DFT results

Q: What does HSE06 on r2SCAN geometries give for a Zn atom (bonded to 3 O and 1 H; to 4 O without the defect; 1.72 Å from the defect) at an O vacancy holding one H (charge -1; as H on metal; the missing O was bonded to 1 In, 1 Ga and 2 Zn; nearest metals Ga at 1.9 Å, Zn at 2.0 Å, In at 2.2 Å, Zn at 2.7 Å and Ga at 3.5 Å) in low-density a-InGaZnO₄ (ρ = 5.53 g/cm³) (remark: such values missed their lab check; a learned potential made the glass; it may ionize in a larger cell; metals trap two of the electrons, and in HSE06 such forms are almost never as stable as charge +1; the sign means little, as η is near 1)?
A: The quadrupole coupling C_Q of ⁶⁷Zn is 17.3 MHz.

Task: estimate the LAK on r2SCAN geometries result for a Zn atom (bonded to 3 O at 1.88 to 1.99 Å) in amorphous indium zinc oxide with an atomic In:Zn ratio of 1:3 (defect-free, quenched sample 4) (remark: such values missed their lab check; a learned potential made the glass).
Answer: quadrupole coupling C_Q of ⁶⁷Zn 49.1 MHz

Task: estimate the r²SCAN result for a Zn atom (bonded to 4 O; 3.54 Å from the defect) at an O vacancy (charge 0; the missing O was bonded to 1 In, 1 Ga and 2 Zn; nearest metals Ga at 1.5 Å, Zn at 1.5 Å, Zn at 2.3 Å, In at 2.7 Å and Ga at 3.4 Å) in amorphous phase of In-Ga-Zn-O with 1:3:2 cation stoichiometry (remark: such values missed their lab check; a learned potential made the glass).
Answer: quadrupole coupling C_Q of ⁶⁷Zn 18.6 MHz and field-gradient asymmetry η 0.62

Task: estimate the r2SCAN with semicore states result for a Zn atom (bonded to 4 O at 1.91 to 2.04 Å) (the higher in coupling of 2 such) in amorphous phase of In-Ga-Zn-O with 1:1:4 cation stoichiometry (defect-free, quenched sample 3) (remark: such values missed their lab check; a learned potential made the glass).
Answer: quadrupole coupling C_Q of ⁶⁷Zn 20.7 MHz

Task: estimate the LAK on r2SCAN geometries result for a Zn atom (bonded to 4 O at 1.93 to 2.04 Å) in amorphous indium zinc oxide with an atomic In:Zn ratio of 1:1 (defect-free, quenched sample 3) (remark: such values missed their lab check; a learned potential made the glass).
Answer: quadrupole coupling C_Q of ⁶⁷Zn -16.4 MHz

Q: What does r2SCAN with semicore states give for a Zn atom (bonded to 5 O at 1.92 to 2.47 Å) in amorphous In-Ga-Zn oxide (In:Ga:Zn = 1:3:6) (defect-free, quenched sample 4) (remark: such values missed their lab check; a learned potential made the glass)?
A: The quadrupole coupling C_Q of ⁶⁷Zn is -19.6 MHz.

Q: What does HSE06 on r2SCAN geometries give for a Zn atom (bonded to 3 O and 1 H; to 4 O without the defect; 1.84 Å from the defect) at an O vacancy holding one H (charge -1; as H on metal; the missing O was bonded to 4 Zn; nearest metals Zn at 1.8 Å, Zn at 1.8 Å, Zn at 2.2 Å, Zn at 2.7 Å and Zn at 3.3 Å) in amorphous gallium zinc oxide with an atomic Ga:Zn ratio of 1:5 (remark: such values missed their lab check; a learned potential made the glass; metals trap two of the electrons, and in HSE06 such forms are almost never as stable as charge +1)?
A: The quadrupole coupling C_Q of ⁶⁷Zn is 16.6 MHz.

Q: What does HSE06 on r2SCAN geometries give for a Zn atom (bonded to 4 O; 3.94 Å from the defect) at interstitial H (charge -1; as H on metal; nearest metals In at 1.8 Å, In at 1.9 Å, Zn at 2.2 Å, Zn at 2.9 Å and Zn at 3.2 Å) in amorphous phase of In-Ga-Zn-O with 1:1:2 cation stoichiometry (remark: such values missed their lab check; a learned potential made the glass; usually not the lowest form at this charge; includes a lasting rearrangement of the glass)?
A: The quadrupole coupling C_Q of ⁶⁷Zn is 17.9 MHz.

Task: estimate the LAK on r2SCAN geometries result for a Zn atom (bonded to 5 O at 2.02 to 2.18 Å) in amorphous indium zinc oxide with an atomic In:Zn ratio of 1:2 (defect-free, quenched sample 1) (remark: such values missed their lab check; a learned potential made the glass).
Answer: quadrupole coupling C_Q of ⁶⁷Zn 16.0 MHz

Q: What does r²SCAN give for a Zn atom (bonded to 4 O; to 5 O without the defect; 2.32 Å from the defect) at an O vacancy (charge +2; the missing O was bonded to 2 In, 1 Ga and 1 Zn; nearest metals In at 2.0 Å, Zn at 2.3 Å, Ga at 2.3 Å, In at 2.7 Å and In at 3.4 Å) in amorphous phase of In-Ga-Zn-O with 4:2:3 cation stoichiometry (remark: such values missed their lab check; a learned potential made the glass; the structure isn't a minimum in HSE06)?
A: The quadrupole coupling C_Q of ⁶⁷Zn is 31.8 MHz and the field-gradient asymmetry η is 0.27.